Computed values

* bixbyite In$_{2}$O$_{3}$, C$_{\mathrm{O}}$-V$_{\mathrm{O}}$ associate: HSE (remark: C_O–v_O(+6) may not be converged) metastable (7+/6+) transition level above the valence band 0.73 eV, metastable (7+/6+) transition level below the conduction band 1.87 eV, metastable (6+/5+) transition level above the valence band 1.65 eV, metastable (6+/5+) transition level below the conduction band 0.96 eV
* anatase (TiO$_{2}$), N$_{\mathrm{O}}$-V$_{\mathrm{O}}$ associate: r²SCAN (remark: N_O–v_O(+1) is lower with its parts further apart; a level of N_O–v_O may be missing) metastable (2+/1+) double donor level above the valence band 1.02 eV
* tetragonal HfSiO$_{4}$ [I4$_{1}$/amd], La$_{\mathrm{Hf}}$-V$_{\mathrm{O}}$ associate: r²SCAN metastable (1+/0) donor level above the valence band 2.96 eV, metastable (0/1-) acceptor level above the valence band 2.70 eV
* monoclinic Ga$_{2}$O$_{3}$, S$_{\mathrm{O}}$-V$_{\mathrm{O}}$ associate: HSE metastable (1+/0) donor level above the valence band 2.41 eV, metastable (1+/0) donor level below the conduction band 1.78 eV
* monoclinic ZrO$_{2}$, Al$_{\mathrm{Zr}}$-Cl$_{\mathrm{O}}$ associate: HSE metastable (3+/2+) triple donor level above the valence band 0.28 eV, metastable (3+/2+) triple donor level below the conduction band 4.92 eV, metastable (2+/1+) double donor level above the valence band 0.73 eV, metastable (2+/1+) double donor level below the conduction band 4.48 eV, metastable (1+/0) donor level above the valence band 0.55 eV, metastable (1+/0) donor level below the conduction band 4.65 eV
* alpha-GaN, C$_{\mathrm{N}}$-V$_{\mathrm{Ga}}$ associate: r²SCAN (remark: C_N–v_Ga(+2) can rearrange into a lower defect; C_N–v_Ga can rearrange into a lower defect) metastable (3+/2+) triple donor level above the valence band -0.19 eV, metastable (2+/1+) double donor level above the valence band 1.27 eV
* β-Si3N4 [P63/m], interstitial O next to interstitial O: r²SCAN (remark: O_i–O_i can rearrange into a lower defect) metastable (2-/3-) triple acceptor level above the valence band 4.09 eV
* 3C-SiC [F-43m], interstitial H: HSE metastable (0/1-) acceptor level above the valence band 1.11 eV, metastable (0/1-) acceptor level below the conduction band 1.12 eV